orthorhombic Mg3ZnSe4 (#38), under biaxial strain of -1% in the (010) plane; r²SCAN; lowest ω_opt(Γ) (< 0 if imaginary) 22.37 1/cm; ε∞ (isotropic average) 4.502; n∞ (orientational average) 2.122
orthorhombic AlBNP (#26), under biaxial strain of -1.5% in the (100) plane; r²SCAN; lattice constant a 3.252 Å; cell length b 5.628 Å; cell length c 4.945 Å; crystallographic density Dx 3.038 g cm⁻³; nearest-neighbor distance averaged over all atoms 1.768 Å; minimum distance from Al to its nearest neighbors 1.902 Å
SrPbO2 (Pmmn); DD-r2SCANH; calculated bandgap energy 2.78 eV
hexagonal Ba2AgCuAs2 (#187); r2SCAN+SOC; V/N 26.6 Å3/atom
trigonal SrInAs (#156); r²SCAN; V/N 30.2 Å3/atom
Na3VS2Se2 (Cmm2); HSE06; calculated minimum direct band gap 2.878 eV
triclinic LaNiO4 (#2), -1% [001] uniaxial strain; PBEsol+SOC; net magnetization 0.16 μB per atom
tetragonal Li2TlPO4 (#121); HSEsol; V/N 12.2 Å3/atom
tetragonal Al4NP3 (#115); SG4; bulk modulus B0 104 GPa
orthorhombic In4Ga2P3Bi3 (#25); PBEsol; bulk modulus B0 51 GPa
triclinic ScIn2AuO6 (#2); HSE06; heat of formation -1.69 eV/atom
hexagonal PtZnGa (#189); r²SCAN; V/N 15.3 Å3/atom